First-principles data

DFT-r2SCAN run on orthorhombic Sc5Pt6In in Immm finished: DOS at the Fermi level = 0.47 per eV per atom
DFT-r2SCAN run on monoclinic Sr2Ru3B5 in C2 finished: DOS at the Fermi level = 0.26 per eV per atom
DFT-r2SCAN run on monoclinic ZrPtZn3 in P2_1/m finished: DOS at the Fermi level = 0.46 per eV per atom
DFT-r2SCAN run on V3CrRh in C2/m finished: DOS at the Fermi level = 0.84 per eV per atom
DFT-r2SCAN run on ScAu8 in I4/mmm finished: DOS at the Fermi level = 0.39 per eV per atom
DFT-r2SCAN run on cubic ScNi5 in F-43m finished: DOS at the Fermi level = 1.06 per eV per atom
DFT-r2SCAN run on orthorhombic CrRh2Ir in Amm2 finished: DOS at the Fermi level = 0.94 per eV per atom
DFT-r2SCAN run on cubic Zr6Rh7Ga16 in Fm-3m finished: DOS at the Fermi level = 0.56 per eV per atom
DFT-r2SCAN run on Hf2ZnAl2 in C2/m finished: DOS at the Fermi level = 0.51 per eV per atom
DFT-r2SCAN run on hexagonal BaNi2Ga in P6_3/mmc finished: DOS at the Fermi level = 0.53 per eV per atom
DFT-r2SCAN run on orthorhombic Ca5Pd6Sn in Immm finished: DOS at the Fermi level = 0.37 per eV per atom
DFT-r2SCAN run on tetragonal TiPd4Zn2Ga in P4/mmm finished: DOS at the Fermi level = 0.46 per eV per atom
DFT-r2SCAN run on TiVMoIr in F-43m finished: DOS at the Fermi level = 0.26 per eV per atom
DFT-r2SCAN run on orthorhombic Sc3AgAl in Cmcm finished: DOS at the Fermi level = 0.69 per eV per atom
DFT-r2SCAN run on Ti2Cr4Zn3C3 in C2/c finished: DOS at the Fermi level = 0.27 per eV per atom
DFT-r2SCAN run on Pd13Zn3 in Amm2 finished: DOS at the Fermi level = 0.94 per eV per atom
DFT-r2SCAN run on Mg3Pt12Si in P4/mmm finished: DOS at the Fermi level = 0.78 per eV per atom
DFT-r2SCAN run on orthorhombic Zr6AlC4 in Cmcm finished: DOS at the Fermi level = 0.39 per eV per atom
DFT-r2SCAN run on monoclinic Ca2Mg3Au2In in Cm finished: DOS at the Fermi level = 0.46 per eV per atom
DFT-r2SCAN run on Sc3Ge in P42/n finished: DOS at the Fermi level = 0.93 per eV per atom
DFT-r2SCAN run on monoclinic La7NiPt4 in Cm finished: DOS at the Fermi level = 0.80 per eV per atom
DFT-r2SCAN run on triclinic copper nickel tin sulfide in P1 finished: DOS at the Fermi level = 0.10 per eV per atom
DFT-r2SCAN run on YFeRuP2 in I-4m2 finished: DOS at the Fermi level = 0.42 per eV per atom
DFT-r2SCAN run on tetragonal Y2NiRh in P4/mmm finished: DOS at the Fermi level = 0.56 per eV per atom
DFT-r2SCAN run on orthorhombic Mg5Pd6Sb in Cmmm finished: DOS at the Fermi level = 0.36 per eV per atom
DFT-r2SCAN run on cubic ScHfIrPt in F-43m finished: DOS at the Fermi level = 0.65 per eV per atom
DFT-r2SCAN run on cubic Y6In2N in Fm-3m finished: DOS at the Fermi level = 0.81 per eV per atom
DFT-r2SCAN run on tetragonal LuCoGa5 in P4/mmm finished: DOS at the Fermi level = 0.25 per eV per atom
r2SCAN+rVV10 run on tetragonal YIn2Bi in P4/mmm finished: DOS at the Fermi level = 0.43 per eV per atom
DFT-r2SCAN run on tetragonal SrCo2Ga2B in P4/mmm finished: DOS at the Fermi level = 0.33 per eV per atom
DFT-r2SCAN run on hexagonal Mg7Cu in P-6m2 finished: DOS at the Fermi level = 0.32 per eV per atom
DFT-r2SCAN run on tetragonal SrNiAs in I4_1md finished: DOS at the Fermi level = 0.59 per eV per atom